{"compound": "HgGd2O4", "space_group": "C2/m, monoclinic", "method": "r2SCAN meta-GGA", "enthalpy of formation [eV/atom]": -2.81}